formula, space group, system, functional, result, experiment
Lu12Ni2Sn3, I4/mmm, -, r²SCAN, E_form -0.41 eV atom⁻¹, -
LaB2N3, P63/mcm, -, derived from the RPA on formation and cohesion (on PBEsol's orbitals), E_form(RPA) normalised by the number of N atoms -2.56 eV, -
CuCoO2(OH)2, Pm, -, r2SCAN+rVV10, bulk elastic modulus 182 GPa, -
SnNb3S6, P6322, -, "r2SCAN, from the Fermi surface", mean plasma frequency 2.25 eV, -
FeOF, Pmn21, start: r²SCAN, G₀W₀@r2SCAN, fundamental gap from single-shot GW on top of r²SCAN 3.00 eV; spin-conserving Eg^dir (G0W0/r²SCAN) 3.07 eV; CBM exchange splitting ΔEex (G₀W₀/r²SCAN) 0.00 eV; valence band edge spin splitting (G0W0 on r2SCAN) 0.00 eV, -
AgFeCl3, R3c, -, r²SCAN, E_form -0.89 eV atom⁻¹, -
orthorhombic La2CuO4, -, -, r2SCAN+rVV10, total magnetic moment per atom 0.00 μB per atom, -
KBaBiCl6, P-31c, -, r²SCAN, total magnetic moment per atom 0.00 μB per atom, -
MAX-phase Cr2AlC, -, -, PBEsol, ρ 5.51 g/cc; N(EF) 0.73 per eV per atom, density 5.24 g/cm³ (211 MAX phase)
alpha-ZnSO4, -, -, r²SCAN, ρ 3.91 g/cc; energy above the convex hull of competing phases -50 meV per atom; atomization energy per atom 4.20 eV atom⁻¹, "density 3.883 g/cm³ (zinkosite, 298 K), cohesive energy 2389 kJ/mol (enthalpy of atomisation at 298.15 K)"
Ag2Be3Te4, P-4m2, -, r²SCAN, total magnetic moment per atom 0.00 μB per atom, -
Si2O3(SO4), C2, -, DD-r2SCANH, calculated band gap 10.84 eV, -
ScCoIrGa4, P4/mmm, -, r²SCAN, total magnetic moment per atom 0.00 μB per atom, -
MoOsB4, P-6m2, -, PBE, ρ 9.82 g/cc; energy above the convex hull of competing phases 24 meV per atom; atomization energy per atom 6.92 eV atom⁻¹; N(EF) 0.30 per eV per atom, -
Fe2TaSi, Fm-3m, -, PBE, bulk elastic modulus 234 GPa, -
RbIn3Te4, P4/mcc, -, r2SCAN+rVV10, cell volume per atom 33.9 Å^3/atom, -
Li2MgO2, P-3m1, "ion: Li, by: vacancy", the learned potential PET-MAD (on structures that it relaxed and DFT didn't), vacancy-mediated Li migration barrier (MLIP) 0.28 eV, -
ZrTa2ReOs2, P-3m1, -, r²SCAN, ρ 17.13 g/cc; atomization energy per atom 8.02 eV atom⁻¹; N(EF) 0.374 per eV per atom, -
AgHg2AlS4, I-4, -, r2SCAN+rVV10, calculated lowest direct bandgap 0.84 eV, -
TaRu, P2/m, -, PBE, calculated band gap 0.00 eV, -
Rb2Mn4S5, C2/m, -, PBE, E_form -0.88 eV atom⁻¹, -
YCu3Ga4O12, C2/m, -, r²SCAN, cell volume per atom 11.6 Å^3/atom, -
antifluorite Mg2Ge, Fm-3m, -, r²SCAN, rigidity modulus 50 GPa; E-modulus 115 GPa, shear modulus 46.8 GPa (Voigt average from measured stiffnesses)
GeS2, P42/nmc, -, HSE06, calculated band gap 2.27 eV, GeS2 (phase not stated): band gap 3.4 eV